Compound, Symmetry, System, expt., Theory, Result
monoclinic Zn2B2O5, Cm, "gap: HSE06, wavelength: 589, thickness: 500", -, "an independent-particle absorption spectrum (r²SCAN+rVV10, shifted to HSE06's gap)", calculated blueshift of the optical absorption onset from the electronic band gap 0.35 eV; spread in the absorption edge across light polarizations 0.97 eV; linear absorption coefficient at a wavelength of 589 nm 0.00 per μm; theoretical maximum solar cell efficiency for a film 500 nm thick 0.0 %; refractive index at a wavelength of 589 nm 1.69; birefringence value (Δn) at λ = 589 nm 0.081
rhombohedral TlAsF6, R-3, "gap: HSE06, wavelength: 589, thickness: 500", -, "an independent-particle absorption spectrum (r²SCAN, shifted to HSE06's gap)", calculated blueshift of the optical absorption onset from the electronic band gap 0.12 eV; spread in the absorption edge across light polarizations 0.00 eV; linear absorption coefficient at a wavelength of 589 nm 0.00 per μm; theoretical maximum solar cell efficiency for a film 500 nm thick 0.0 %; refractive index at a wavelength of 589 nm 1.59; birefringence value (Δn) at λ = 589 nm 0.010
orthorhombic Rb2ZrTe2Se, Cmc21, "gap: HSE06, wavelength: 589, thickness: 500", -, "an independent-particle absorption spectrum (r²SCAN+rVV10, shifted to HSE06's gap)", calculated blueshift of the optical absorption onset from the electronic band gap 0.04 eV; spread in the absorption edge across light polarizations 1.08 eV; linear absorption coefficient at a wavelength of 589 nm 13.46 per μm; theoretical maximum solar cell efficiency for a film 500 nm thick 25.2 %; refractive index at a wavelength of 589 nm 2.20; birefringence value (Δn) at λ = 589 nm 0.208
trigonal Al2WO6, P312, -, -, "an independent-particle absorption spectrum (r²SCAN+rVV10, shifted to G0W0's gap)", calculated blueshift of the optical absorption onset from the electronic band gap 0.20 eV
monoclinic InCl3, C2/m, -, -, "an independent-particle absorption spectrum (r²SCAN+rVV10, shifted to G0W0's gap)", calculated blueshift of the optical absorption onset from the electronic band gap 0.12 eV
monoclinic Sr13Sn5Te18, Cm, "gap: HSE06, wavelength: 589, thickness: 500", -, "an independent-particle absorption spectrum (r²SCAN+rVV10, shifted to HSE06's gap)", calculated blueshift of the optical absorption onset from the electronic band gap 0.02 eV; refractive index at a wavelength of 589 nm 3.90; birefringence value (Δn) at λ = 589 nm 1.226
monoclinic GaS, C2/m, "gap: HSE06, wavelength: 589, thickness: 500", GaS (P63/mmc): refractive index 2.715 (at 633 nm), "an independent-particle absorption spectrum (r²SCAN+rVV10, shifted to HSE06's gap)", calculated blueshift of the optical absorption onset from the electronic band gap 0.32 eV; spread in the absorption edge across light polarizations 1.01 eV; linear absorption coefficient at a wavelength of 589 nm 0.00 per μm; theoretical maximum solar cell efficiency for a film 500 nm thick 3.7 %; refractive index at a wavelength of 589 nm 2.58; birefringence value (Δn) at λ = 589 nm 0.267
orthorhombic SrP, Immm, "gap: own, wavelength: 589, thickness: 500", -, r2SCAN meta-GGA, calculated blueshift of the optical absorption onset from the electronic band gap 0.68 eV; calculated EP at the smallest direct gap 0.00 eV; spread in the absorption edge across light polarizations 0.91 eV; linear absorption coefficient at a wavelength of 589 nm 9.13 per μm; theoretical maximum solar cell efficiency for a film 500 nm thick 7.9 %; refractive index at a wavelength of 589 nm 2.95
ReAlSi, P4/nmm, "gap: HSE06, wavelength: 589, thickness: 500", -, "an independent-particle absorption spectrum (r²SCAN, shifted to HSE06's gap)", calculated blueshift of the optical absorption onset from the electronic band gap 0.64 eV; spread in the absorption edge across light polarizations 0.37 eV; linear absorption coefficient at a wavelength of 589 nm 7.84 per μm; theoretical maximum solar cell efficiency for a film 500 nm thick 15.3 %; refractive index at a wavelength of 589 nm 4.41; birefringence value (Δn) at λ = 589 nm 0.563
trigonal K3ICl4, P-3m1, "gap: HSE06, wavelength: 589, thickness: 500", -, "an independent-particle absorption spectrum (PBE, shifted to HSE06's gap)", calculated blueshift of the optical absorption onset from the electronic band gap 1.48 eV; spread in the absorption edge across light polarizations 0.07 eV; linear absorption coefficient at a wavelength of 589 nm 0.00 per μm; theoretical maximum solar cell efficiency for a film 500 nm thick 0.0 %; Abbe number 22.8
trigonal ordered Rb0.5Li0.5SnP, P-3m1, "gap: HSE06, wavelength: 589, thickness: 500", -, "an independent-particle absorption spectrum (r²SCAN, shifted to HSE06's gap)", calculated blueshift of the optical absorption onset from the electronic band gap 0.24 eV; spread in the absorption edge across light polarizations 0.96 eV; linear absorption coefficient at a wavelength of 589 nm 16.99 per μm; theoretical maximum solar cell efficiency for a film 500 nm thick 18.3 %; refractive index at a wavelength of 589 nm 3.77; birefringence value (Δn) at λ = 589 nm 1.028
BaCdOTe, Cmc21, "gap: own, wavelength: 589, thickness: 500", -, r2SCAN meta-GGA, calculated blueshift of the optical absorption onset from the electronic band gap 0.11 eV; calculated EP at the smallest direct gap 3.00 eV; spread in the absorption edge across light polarizations 0.33 eV; linear absorption coefficient at a wavelength of 589 nm 0.75 per μm; theoretical maximum solar cell efficiency for a film 500 nm thick 18.9 %; refractive index at a wavelength of 589 nm 2.65